Calculated properties

Crystal & System & Functional & Remark & Standard reduction potential vs. SHE [V] \\
\hline
aqueous half-reaction [MoOF4(OH)]⁻ + e⁻ ⇌ [MoOF4(OH)]²⁻ & - & PBE0-D3(BJ)/SMD//B3LYP-D4 with no outer waters and a literature proton hydration energy & the same calculation in ωB97M-V/SMD missed its lab check; the method's mean absolute error on like measurements is 0.38 V & 0.18 \\
aqueous half-reaction [Cu(CH3O3S)(H2O)5]⁺ + e⁻ ⇌ [Cu(CH3O3S)(H2O)3] + 2 H2O & ligand, in any protonation state: methanesulfonate & ωB97M-V/SMD//B3LYP-D4 with no outer waters and a literature proton hydration energy & this method missed its lab check; the method's mean absolute error on like measurements is 0.49 V & 0.59 \\
aqueous half-reaction [MnO4]⁻ + H⁺ + e⁻ ⇌ [MnO3(OH)]⁻ & - & r2SCAN-D4/SMD//B3LYP-D4 with no outer waters & the same calculation in ωB97M-V/SMD missed its lab check; the method's mean absolute error on like measurements is 0.26 V & 0.79 \\
aqueous half-reaction [TiCl2(H2O)4]²⁺ + e⁻ ⇌ [TiCl2(H2O)4]⁺ & - & r2SCAN-D4/SMD//B3LYP-D4 with 12 explicit outer waters & the method's mean absolute error on like measurements is 0.30 V & 0.26 \\
aqueous half-reaction [SeO2(OH)2] + 2 e⁻ ⇌ [SeO3]²⁻ + H2O & - & LC-ωPBE-D3(BJ)/SMD//B3LYP-D4 with no outer waters and a literature proton hydration energy & the same calculation in ωB97M-V/SMD missed its lab check; the method's mean absolute error on like measurements is 0.44 V & 0.52 \\
the aqueous half-reaction [Ru(CH3N5)(OH)(H2O)4]²⁺ + e⁻ ⇌ [Ru(CH2N5)(H2O)5]⁺ & ligand, in any protonation state: 5-aminotetrazolate & LC-ωPBE-D3(BJ)/SMD//B3LYP-D4 with no outer waters and a literature proton hydration energy & the same calculation in ωB97M-V/SMD missed its lab check; the method's mean absolute error on like measurements is 0.44 V & 0.25 \\
aqueous half-reaction [Cu(C5H5N)(H2O)4]²⁺ + e⁻ ⇌ [Cu(C5H5N)(H2O)2]⁺ + 2 H2O & ligand, in any protonation state: pyridine & PBE0-D3(BJ)/SMD//B3LYP-D4 with no outer waters and a literature proton hydration energy & the same calculation in ωB97M-V/SMD missed its lab check; the method's mean absolute error on like measurements is 0.38 V & 0.61 \\
aqueous half-reaction [Cu(N2H4)(H2O)5]²⁺ + e⁻ ⇌ [Cu(N2H4)(H2O)3]⁺ + 2 H2O & ligand, in any protonation state: hydrazine & r2SCAN-D4/SMD//B3LYP-D4 with 12 explicit outer waters & the method's mean absolute error on like measurements is 0.30 V & 0.10 \\
aqueous half-reaction [TiO(OH)3]⁻ + H2O + H⁺ + e⁻ ⇌ [Ti(OH)4(H2O)]⁻ & - & ωB97M-V/C-PCM//B3LYP-D4 with no outer waters & the same calculation in ωB97M-V/SMD missed its lab check & -0.83 \\
aqueous half-reaction [WO2Cl2(H2O)2] + H⁺ + e⁻ ⇌ [WOCl2(OH)(H2O)2] & - & ωB97M-V/SMD//B3LYP-D4 with no outer waters & this method missed its lab check; the method's mean absolute error on like measurements is 0.49 V & 0.04 \\
aqueous half-reaction [Mn(H2O)6]³⁺ + e⁻ ⇌ [Mn(H2O)6]²⁺ & - & ωB97M-V/C-PCM//B3LYP-D4 with no outer waters and a literature proton hydration energy & the same calculation in ωB97M-V/SMD missed its lab check & 3.27 \\
aqueous half-reaction [SbOF2(OH)3]²⁻ + 2 H⁺ + 2 e⁻ ⇌ [SbF2(OH)3]²⁻ + H2O & - & ωB97M-V/C-PCM//B3LYP-D4 with no outer waters & the same calculation in ωB97M-V/SMD missed its lab check & 0.49 \\
aqueous [VCl$_{2}$(H$_{2}$O)$_{4}$]⁺/[VCl$_{2}$(H$_{2}$O)$_{4}$] redox couple & - & ωB97M-V/C-PCM//B3LYP-D4 with no outer waters and a literature proton hydration energy & the same calculation in ωB97M-V/SMD missed its lab check & 0.62 \\
aqueous half-reaction [MoO2F3(H2O)]⁻ + H⁺ + e⁻ ⇌ [MoOF3(OH)(H2O)]⁻ & - & ωB97M-V/SMD//B3LYP-D4 with 12 explicit outer waters & the method's mean absolute error on like measurements is 0.19 V & 0.34 \\
aqueous half-reaction [Ru(HO2)(H2O)5]³⁺ + e⁻ ⇌ [Ru(HO2)(H2O)5]²⁺ & ligand, in any protonation state: peroxide & PBE0-D3(BJ)/SMD//B3LYP-D4 with no outer waters and a literature proton hydration energy & the same calculation in ωB97M-V/SMD missed its lab check; the method's mean absolute error on like measurements is 0.38 V; a structure keeps a stray imaginary mode; a ligand is largely a radical, so the oxidation state is only formal & 1.84 \\
aqueous half-reaction [Mo(OH)4(H2O)2] + H⁺ + e⁻ ⇌ [Mo(OH)3(H2O)3] & - & ωB97M-V/SMD//B3LYP-D4 with 12 explicit outer waters & the method's mean absolute error on like measurements is 0.19 V & -0.07 \\
the aqueous half-reaction [MoO2F2(H2O)2] + e⁻ ⇌ [MoOF2(OH)2]⁻ + H2O & - & r2SCAN-D4/SMD//B3LYP-D4 with no outer waters and a literature proton hydration energy & the same calculation in ωB97M-V/SMD missed its lab check; the method's mean absolute error on like measurements is 0.26 V & -0.22 \\
aqueous half-reaction [PtCl2(OH)2(H2O)2] + 2 H⁺ + 2 e⁻ ⇌ [PtCl2(H2O)2] + 2 H2O & - & ωB97M-V/C-PCM//B3LYP-D4 with no outer waters & the same calculation in ωB97M-V/SMD missed its lab check & 1.26 \\
the aqueous half-reaction [RuF(H2O)5]²⁺ + e⁻ ⇌ [RuF(H2O)5]⁺ & - & LC-ωPBE-D3(BJ)/SMD//B3LYP-D4 with no outer waters and a literature proton hydration energy & the same calculation in ωB97M-V/SMD missed its lab check; the method's mean absolute error on like measurements is 0.44 V & 0.17 \\
aqueous half-reaction [MoOCl2(H2O)3] + e⁻ ⇌ [MoCl2(OH)2(H2O)2]⁻ & - & ωB97M-V/SMD//B3LYP-D4 with 12 explicit outer waters & the method's mean absolute error on like measurements is 0.19 V & -0.33 \\
aqueous half-reaction [Ru(C6H5N3)(H2O)5]³⁺ + e⁻ ⇌ [Ru(C6H5N3)(H2O)5]²⁺ & ligand, in any protonation state: benzotriazole & PBE0-D3(BJ)/SMD//B3LYP-D4 with 12 explicit outer waters & the method's mean absolute error on like measurements is 0.19 V; a structure keeps a stray imaginary mode & 0.49 \\
aqueous half-reaction [VOF3(HF)(H2O)] + H⁺ + e⁻ ⇌ [VF4(H2O)2] & - & LC-ωPBE-D3(BJ)/SMD//B3LYP-D4 with no outer waters & the same calculation in ωB97M-V/SMD missed its lab check; the method's mean absolute error on like measurements is 0.44 V & 1.36 \\
aqueous half-reaction [Cu(C2H8N2)(H2O)3]²⁺ + e⁻ ⇌ [Cu(C2H8N2)(H2O)]⁺ + 2 H2O & ligand, in any protonation state: ethylenediamine & r2SCAN-D4/SMD//B3LYP-D4 with no outer waters and a literature proton hydration energy & the same calculation in ωB97M-V/SMD missed its lab check; the method's mean absolute error on like measurements is 0.26 V & -0.10 \\
aqueous half-reaction [MoO3F(H2O)]⁻ + H⁺ + e⁻ ⇌ [MoOF(OH)3]⁻ & - & LC-ωPBE-D3(BJ)/SMD//B3LYP-D4 with no outer waters & the same calculation in ωB97M-V/SMD missed its lab check; the method's mean absolute error on like measurements is 0.44 V & 0.36 \\
the aqueous half-reaction [MoOF5]²⁻ + H⁺ + e⁻ ⇌ [MoF5(OH)]²⁻ & - & PBE0-D3(BJ)/SMD//B3LYP-D4 with no outer waters & the same calculation in ωB97M-V/SMD missed its lab check; the method's mean absolute error on like measurements is 0.38 V & -0.32 \\
aqueous half-reaction [VOF3(H2O)2] + e⁻ ⇌ [VOF3(H2O)]⁻ + H2O & - & r2SCAN-D4/SMD//B3LYP-D4 with 12 explicit outer waters & the method's mean absolute error on like measurements is 0.30 V & 0.57 \\
aqueous half-reaction [Cu(S2O3)(H2O)3] + e⁻ ⇌ [Cu(S2O3)(H2O)3]⁻ & ligand, in any protonation state: thiosulfate & r2SCAN-D4/SMD//B3LYP-D4 with no outer waters and a literature proton hydration energy & the same calculation in ωB97M-V/SMD missed its lab check; the method's mean absolute error on like measurements is 0.26 V & 0.16 \\
aqueous half-reaction [VOF2(OH)(H2O)2] + e⁻ ⇌ [VOF2(OH)(H2O)]⁻ + H2O & - & ωB97M-V/SMD//B3LYP-D4 with no outer waters and a literature proton hydration energy & this method missed its lab check; the method's mean absolute error on like measurements is 0.49 V & 1.02 \\
the aqueous half-reaction [Cu(C2H3N3)(H2O)5]²⁺ + e⁻ ⇌ [Cu(C2H3N3)(H2O)2]⁺ + 3 H2O & ligand, in any protonation state: 1,2,3-triazole & ωB97M-V/SMD//B3LYP-D4 with 12 explicit outer waters & the method's mean absolute error on like measurements is 0.19 V & 0.27 \\
aqueous half-reaction [Cu(C3H4N2)(H2O)4]²⁺ + e⁻ ⇌ [Cu(C3H4N2)(H2O)2]⁺ + 2 H2O & ligand, in any protonation state: imidazole & LC-ωPBE-D3(BJ)/SMD//B3LYP-D4 with no outer waters and a literature proton hydration energy & the same calculation in ωB97M-V/SMD missed its lab check; the method's mean absolute error on like measurements is 0.44 V & 0.85 \\
aqueous half-reaction [Ce(OH)(H2O)7]³⁺ + e⁻ ⇌ [Ce(OH)(H2O)7]²⁺ & - & LC-ωPBE-D3(BJ)/SMD//B3LYP-D4 with no outer waters and a literature proton hydration energy & the same calculation in ωB97M-V/SMD missed its lab check; the method's mean absolute error on like measurements is 0.44 V & 2.05 \\
aqueous half-reaction [RuF3(H2O)3] + e⁻ ⇌ [RuF3(H2O)3]⁻ & - & ωB97M-V/SMD//B3LYP-D4 with 12 explicit outer waters & the method's mean absolute error on like measurements is 0.19 V & -0.35 \\